DFT results

AgCuMgAlSe₄ [I4̄]
functional: r²SCAN+rVV10
bulk modulus B: 62 GPa